{"compound": "silicon at the [1-10] tilt Σ11 (113) symmetric coincidence-site-lattice grain boundary in FCC Cu", "system": "substitutional at a Cu site 2.2 Å from the GB plane, one solute per 0.85 nm²", "method": "DFT (r2SCAN)", "remark": "this method missed its lab check", "ΔE_seg (bulk Cu substitutional reference, negative = exothermic segregation) [eV]": -0.02}